First-principles data

compound & symmetry & case & experimental value & theory & remark & result \\
\hline
Co$_{3}$Ga & I4/mmm, #139 & (100) surface plane, 7.2 Å thick film & - & r²SCAN & - & surface energy 1.91 J/m2 \\
AgAsNi$_{2}$O$_{6}$ & R3, #146 & Zn on the Ag site, 1 out of 4 & - & B3LYP & doubtful & calculated widest gap near the Fermi level 0.565 eV; calculated gap between filled and empty levels 0.565 eV \\
Ga2Al3O8 & C2/m & (100) surface, 4.5 Å film & - & PBEsol & - & density of states within about 0.2 eV of the Fermi level 0.727 states/eV per atom \\
Ti2VO5 & C2/c & - & - & r²SCAN & - & lattice constant a 10.11 Å; lattice constant b 5.041 Å; lattice constant c 7.099 Å \\
P$_{3}$RbZn$_{4}$ & R$\bar{3}$m, #166 & S on the P site (4-fold site), 1 out of 12 & - & r²SCAN & - & lattice constant a 4.061 Å; lattice constant c 34.64 Å; mean distance from the doped site to its 4 nearest neighbours 2.488 Å; change in volume per atom 0.034 % \\
Al$_{2}$La$_{5}$Ru$_{3}$ & I2$_{1}$3, #199 & neutral Al self-interstitial, relative to the pure elements, supercell of 40 atoms & - & PBEsol & doubtful & defect formation energy 1.73 eV \\
BaGePd$_{3}$ & Imma, #74 & - & - & HSE06 & - & density of states within about 0.4 eV of the Fermi level 0.353 states/eV per atom \\
L21 Cu$_{2}$HoIn & - & - & - & MACE-MPA-0 (machine-learned potential) & - & energy of formation -0.34 eV/atom \\
AcLaS$_{4}$ & Cm, #8 & - & - & PET-OMat-S (machine-learned potential) & - & volume 27.2 Å³/atom \\
Ni$_{3}$Si$_{4}$Ti & Pmc2$_{1}$, #26 & neutral Ni vacancy (8-fold site), relative to the pure elements, supercell of 32 atoms & - & HSE06 & doubtful: it includes the strain energy of another functional's geometry & defect formation energy 2.02 eV \\
In$_{2}$N$_{4}$ScY & I4/mmm, #139 & neutral Y vacancy, relative to the pure elements, supercell of 32 atoms & - & PBEsol & doubtful & defect formation energy 9.05 eV \\
Ba$_{3}$NiO$_{4}$ & R$\bar{3}$c, #167 & W on the Ni site, 1 out of 4 & - & PBEsol & - & largest spin moment on one atom 1.093 μB \\
AlBa$_{3}$O$_{5}$ & I4/mcm, #140 & Cd on the Al site, 1 out of 8 & - & PBEsol & - & density of states within about 0.4 eV of the Fermi level 0.848 states/eV per atom \\
SnTe$_{2}$Zn & - & neutral Sn vacancy in a sheet, 36-atom supercell & - & HLE16 & doubtful & work function 7.11 eV \\
L10 IrNb & - & Li on the Ir site, 1 out of 16 & - & r²SCAN & - & density of states within about 0.4 eV of the Fermi level 0.733 states/eV per atom \\
Ga$_{3}$InP$_{3}$Sb & Pm, #6 & - & - & MACE-MPA-0+D3(BJ) (machine-learned potential) & - & volume 23.7 Å³/atom \\
FeHO$_{2}$ & P1, #1 & - & FeHO2 (goethite, Pnma): ordered moment 3.8 μB (for Fe) & rVV10 & - & largest spin moment on one atom 3.541 μB \\
Al$_{3}$Fe$_{3}$Mn$_{2}$ & Immm, #71 & (010) surface plane, 3.9 Å thick film & - & PBEsol & doubtful & net moment 0.50 μB/atom \\
CrMnFeGa & F-43m & neutral H interstitial, 32-atom cell & - & PBEsol & - & density of states within about 0.4 eV of the Fermi level 0.954 states/eV per atom \\
InCrGaF6 & C2 & neutral In interstitial, 27-atom cell & - & DD-RSH-CAM & - & calculated widest gap near the Fermi level 3.688 eV; calculated gap between filled and empty levels 3.688 eV; net spin moment of the cell 11 μB; largest spin moment on one atom 3.358 μB \\
Hf2ZrNbN4 & P4/mmm & neutral Nb-on-Hf antisite, 32-atom cell, from the pure elements & - & PET-OMat-S (machine-learned potential) & - & defect formation energy 1.55 eV \\
AgSScSe$_{2}$Sr & Cmcm, #63 & (110) surface plane, 11.5 Å thick film & - & MS1 & - & ionization energy 4.92 eV \\
Ta2Pd9Au & P4/mmm & neutral Pd vacancy (site 4 of 4), 24-atom cell, from the pure elements & - & vdW-DF-C09 & doubtful: it includes the strain energy of another functional's geometry & defect formation energy 2.49 eV \\
HfZr2Co3 & P-3m1 & (10-10) surface, 11.5 Å film & - & HISS & doubtful & work function 3.59 eV \\
AuBa$_{2}$Sb & P4/mmm, #123 & neutral Sb self-interstitial, relative to the pure elements, supercell of 32 atoms & - & PBEsol & - & defect formation energy 0.48 eV \\
YZnSbO & P4/nmm & - & - & PBEsol & - & volume 18.9 Å³/atom \\
AgCoCu$_{4}$ & P4mm, #99 & (110) surface plane, 5.5 Å thick film & - & HSE06 & doubtful: it includes the strain energy of another functional's geometry & surface energy 1.20 J/m2 \\
AuSiSr & P$\bar{3}$m1, #164 & Ba on the Sr site, 1 out of 18 & - & r²SCAN & - & lattice constant a 4.275 Å; lattice constant c 9.371 Å; mean distance from the doped site to its 12 nearest neighbours 3.448 Å; change in volume per atom 0.611 % \\
La$_{2}$PtSe & P6$_{3}$/mmc, #194 & (11$\bar{2}$0) surface plane, 6.2 Å thick film & - & PBEsol & - & electron affinity 2.84 eV \\
SrNiGe2 & Cmmm & (100) surface, 4.1 Å film & - & HSE06 & doubtful: the cells may differ in a second way, such as a distortion that only some of them made, so their differences needn't come from the stated change & work function 3.28 eV \\
AgAuCl$_{4}$ & C2/c, #15 & freestanding sheet, 2 monolayers & - & r2SCAN+D3(BJ) & - & cleavage energy 0.25 J/m2 \\
RbBi2 & Fd-3m & neutral Ar interstitial, 24-atom cell & - & r²SCAN & doubtful: the k-mesh, or the interpolation on it, may be too coarse & density of states within about 0.4 eV of the Fermi level 0.287 states/eV per atom \\